Calculated properties

[GGA-PBEsol] Ni3Ti-type Pd3Zr, r2SCAN-relaxed structure: ballistic conductance per area (across the (0001) plane) = 0.272 ×10¹⁵ S/m², ballistic conductance per area (across the (10-10) plane) = 0.188 ×10¹⁵ S/m², ballistic conductance per area (across the (11-20) plane) = 0.186 ×10¹⁵ S/m², ballistic conductance per area (across the (10-11) plane) = 0.200 ×10¹⁵ S/m²
[LAK] BaZnSn in P63/mmc, r2SCAN structure: ballistic conductance per area (across the (0001) plane) = 0.0454 ×10¹⁵ S/m², ballistic conductance per area (across the (10-10) plane) = 0.0810 ×10¹⁵ S/m², ballistic conductance per area (across the (11-20) plane) = 0.0814 ×10¹⁵ S/m², ballistic conductance per area (across the (10-11) plane) = 0.0776 ×10¹⁵ S/m²
[LAK] orthorhombic PdIrB in Fdd2, orthorhombic, r2SCAN-optimized geometry with lattice parameters c < a < b: ballistic conductance per area (across the (001) plane) = 0.487 ×10¹⁵ S/m², ballistic conductance per area (across the (100) plane) = 0.480 ×10¹⁵ S/m², ballistic conductance per area (across the (010) plane) = 0.327 ×10¹⁵ S/m², ballistic conductance per area (across the (110) plane) = 0.437 ×10¹⁵ S/m², ballistic conductance per area (across the (101) plane) = 0.479 ×10¹⁵ S/m², ballistic conductance per area (across the (011) plane) = 0.451 ×10¹⁵ S/m²
[TASK] hexagonal Ti3SiC2 in P6_3/mmc, hexagonal (remark: not checked against measurements): ballistic conductance per area (across the (0001) plane) = 0.484 ×10¹⁵ S/m², ballistic conductance per area (across the (10-10) plane) = 0.472 ×10¹⁵ S/m², ballistic conductance per area (across the (11-20) plane) = 0.475 ×10¹⁵ S/m², ballistic conductance per area (across the (10-11) plane) = 0.482 ×10¹⁵ S/m², ballistic conductance per area (mean over all planes) = 0.506 ×10¹⁵ S/m²
[r2SCAN with spin–orbit coupling] AuCu3-type Tl3Y in Pm-3m, cubic, r2SCAN-relaxed structure: ballistic conductance per area (across the (001) plane) = 0.572 ×10¹⁵ S/m², ballistic conductance per area (across the (110) plane) = 0.571 ×10¹⁵ S/m², ballistic conductance per area (across the (111) plane) = 0.559 ×10¹⁵ S/m²
[LAK] La3Tl5 in Cmcm, r2SCAN structure, axes b < a < c: ballistic conductance per area (across the (111) plane) = 0.232 ×10¹⁵ S/m²
[r2SCAN with spin–orbit coupling] cubic Bi3Ba in Pm-3m, cubic, r2SCAN-relaxed structure (remark: without dispersion, so weakly bound layers or chains may lie too far apart; the lattice has imaginary phonons at 295 K in one or more functionals): ballistic conductance per area (across the (001) plane) = 0.405 ×10¹⁵ S/m², ballistic conductance per area (across the (110) plane) = 0.407 ×10¹⁵ S/m², ballistic conductance per area (across the (111) plane) = 0.416 ×10¹⁵ S/m²
[r²SCAN] C15 Cr2Ta, r2SCAN-relaxed structure: ballistic conductance per area (across the (001) plane) = 0.720 ×10¹⁵ S/m², ballistic conductance per area (across the (110) plane) = 0.726 ×10¹⁵ S/m², ballistic conductance per area (across the (111) plane) = 0.725 ×10¹⁵ S/m²
[r2SCAN with spin–orbit coupling] orthorhombic RuB2, r2SCAN-relaxed structure, a < c < b: ballistic conductance per area (across the (111) plane) = 0.357 ×10¹⁵ S/m²
[r²SCAN] ScRhGe in Pnma, r2SCAN structure, axes b < a < c: ballistic conductance per area (across the (001) plane) = 0.244 ×10¹⁵ S/m², ballistic conductance per area (across the (100) plane) = 0.228 ×10¹⁵ S/m², ballistic conductance per area (across the (010) plane) = 0.324 ×10¹⁵ S/m², ballistic conductance per area (across the (110) plane) = 0.301 ×10¹⁵ S/m², ballistic conductance per area (across the (101) plane) = 0.256 ×10¹⁵ S/m², ballistic conductance per area (across the (011) plane) = 0.320 ×10¹⁵ S/m²
[GGA-PBEsol] B2 NiAl in Pm-3m (remark: not checked against measurements): ballistic conductance per area (across the (001) plane) = 0.993 ×10¹⁵ S/m², ballistic conductance per area (across the (110) plane) = 1.03 ×10¹⁵ S/m², ballistic conductance per area (across the (111) plane) = 1.08 ×10¹⁵ S/m², ballistic conductance per area (mean over all planes) = 1.04 ×10¹⁵ S/m²
[r²SCAN] tetragonal Co2ZrSi2 in I4/mmm, tetragonal (remark: not checked against measurements): ballistic conductance per area (across the (001) plane) = 0.734 ×10¹⁵ S/m², ballistic conductance per area (across the (100) plane) = 0.497 ×10¹⁵ S/m², ballistic conductance per area (across the (110) plane) = 0.481 ×10¹⁵ S/m², ballistic conductance per area (across the (101) plane) = 0.535 ×10¹⁵ S/m², ballistic conductance per area (across the (111) plane) = 0.509 ×10¹⁵ S/m², ballistic conductance per area (mean over all planes) = 0.585 ×10¹⁵ S/m²
[HSE06] trigonal La2PI2 in P-3m1, trigonal, r2SCAN-relaxed structure (remark: without dispersion, so weakly bound layers or chains may lie too far apart): ballistic conductance per area (across the (0001) plane) = 0.0262 ×10¹⁵ S/m², ballistic conductance per area (across the (10-10) plane) = 0.249 ×10¹⁵ S/m², ballistic conductance per area (across the (11-20) plane) = 0.252 ×10¹⁵ S/m², ballistic conductance per area (across the (10-11) plane) = 0.236 ×10¹⁵ S/m²
[HSE06] NbRh in P2/m (remark: not checked against measurements; the lattice has imaginary phonons at 295 K in one or more functionals; this method has a lower state, which isn't used): ballistic conductance per area (across the (001) plane) = 0.726 ×10¹⁵ S/m², ballistic conductance per area (across the (100) plane) = 0.969 ×10¹⁵ S/m², ballistic conductance per area (across the (010) plane) = 1.00 ×10¹⁵ S/m², ballistic conductance per area (across the (110) plane) = 1.05 ×10¹⁵ S/m², ballistic conductance per area (across the (101) plane) = 0.860 ×10¹⁵ S/m², ballistic conductance per area (across the (011) plane) = 0.986 ×10¹⁵ S/m²
[HSE06] PbTi2C MAX phase, r2SCAN-relaxed structure: ballistic conductance per area (across the (0001) plane) = 0.279 ×10¹⁵ S/m², ballistic conductance per area (across the (10-10) plane) = 0.698 ×10¹⁵ S/m², ballistic conductance per area (across the (11-20) plane) = 0.695 ×10¹⁵ S/m², ballistic conductance per area (across the (10-11) plane) = 0.692 ×10¹⁵ S/m²
[GGA-PBEsol] gamma-TiH in P42/mmc, r2SCAN structure (remark: the lattice has imaginary phonons at 295 K in one or more functionals): ballistic conductance per area (across the (001) plane) = 0.747 ×10¹⁵ S/m², ballistic conductance per area (across the (100) plane) = 0.393 ×10¹⁵ S/m², ballistic conductance per area (across the (110) plane) = 0.390 ×10¹⁵ S/m², ballistic conductance per area (across the (101) plane) = 0.552 ×10¹⁵ S/m², ballistic conductance per area (across the (111) plane) = 0.498 ×10¹⁵ S/m²